{"compound": "alpha-germanium nitride", "method": "r2SCAN", "F_vib including zero-point energy at 50 K [meV atom⁻¹]": 89, "F_vib including zero-point energy at 100 K [meV atom⁻¹]": 88, "F_vib including zero-point energy at 200 K [meV atom⁻¹]": 81, "F_vib including zero-point energy at 298 K [meV atom⁻¹]": 69, "F_vib including zero-point energy at 600 K [meV atom⁻¹]": 0.0, "F_vib including zero-point energy at 1000 K [meV atom⁻¹]": -144}